Task: estimate the GGA-PBEsol result for cubic LiCd [Pm-3m] (remark: doubtful).
Answer: average v_F 10.91 10⁵ m/s

Task: estimate the GGA-PBEsol result for hcp Ni (-1.6% uniaxial strain parallel to [1-100]) (remark: doubtful).
Answer: average v_F 2.006 10⁵ m/s